DFT results

[rev-vdW-DF2] Ta₂WReS₈ in Pmm2, #25, neutral Vac_S (next to 2 Ta and 1 W), 24 atoms/cell: electronic density of states near the Fermi level (within about 0.4 eV) = 0.188 states/eV per atom